DFT results

Formula & Symmetry & Theory & Modulus of rigidity (G) [GPa] & Young's modulus E [GPa] \\
\hline
Na6Ag4Mg5Si5O20 & Pc & r2SCAN+rVV10 & 36 & 95 \\
La$_2$RuRhGe$_2$ & P-4m2 & DFT (r2SCAN) & 40 & 100 \\
Ca$_9$Nb$_2$O$_9$ & I4/mmm & DFT (r2SCAN) & 76 & 189 \\
KSi3As3 & Pbam & DFT (r2SCAN) & 21 & 51 \\
Rh2Ti3Cl18 & I4122 & r2SCAN+U & 9 & 23 \\
YNi$_4$Ge & P-6m2 & DFT (r2SCAN) & 71 & 186 \\
Ir3AuBi8 & R-3 & r2SCAN+rVV10 & 27 & 74 \\
EuGe39Se32S8 & P1 & DFT (r2SCAN) & 11 & 29 \\
La$_7$SbO$_{12}$ & R-3 & r2SCAN+rVV10 & 40 & 108 \\
Sc3Si2 & P4/mbm & DFT (r2SCAN) & 68 & 165 \\
perovskite sodium uranate(V) & - & DFT (r2SCAN) & 58 & 144 \\
YPaO4 & I41/amd & DFT (r2SCAN) & 88 & 232 \\
antifluorite disodium oxide & - & DFT (r2SCAN) & 35 & 85 \\
PtAlSi & P4$_2$/mmc & DFT (r2SCAN) & 51 & 140 \\
CsScTe$_2$ & P6$_3$/mmc & r2SCAN+rVV10 & 20 & 49 \\
La$_3$CdAlS$_7$ & P6$_3$ & r2SCAN+rVV10 & 30 & 77 \\
Zr$_8$Ge$_2$C$_7$ & P-3m1 & DFT (r2SCAN) & 138 & 336 \\
Fe$_3$As$_2$ & C2/m & DFT (r2SCAN) & 57 & 144 \\
KBa$_3$GeSe$_3$ & I-43m & DFT (r2SCAN) & 14 & 35 \\
Cs$_2$KIn$_4$B$_4$N$_4$ & P-6m2 & r2SCAN+rVV10 & 23 & 59 \\
Mg$_2$Sn$_2$As$_3$P & C2 & r2SCAN+rVV10 & 26 & 67 \\
TiSnF8 & Cmmm & r2SCAN+rVV10 & 48 & 115 \\
V$_2$O$_5$ (vanadia) & P4/n & r2SCAN+U+rVV10 & 38 & 86 \\
CsMg4P3 & P4/mmm & DFT (r2SCAN) & 22 & 53.9 \\
MoFeSi & Pnma & r2SCAN+rVV10 & 102 & 263 \\
Bi$_2$O$_2$Te (bismuth oxytelluride) & I4/mmm & r2SCAN+rVV10 & 39 & 102 \\
Li10Zn8N9 & P31m & DFT (r2SCAN) & 89 & 215 \\
HfTi3N & Pmn21 & DFT (r2SCAN) & 62 & 163 \\
Li7Fe11O20 & C2/m & r2SCAN+U & 76 & 192 \\
Er$_3$Si$_5$ & P-62m & DFT (r2SCAN) & 71 & 167 \\
Hf$_8$Zr$_8$C$_{12}$F$_9$ & P-3m1 & DFT-PBEsol & 84 & 208 \\
ZnUO4 & Imma & DFT (r2SCAN) & 52 & 136 \\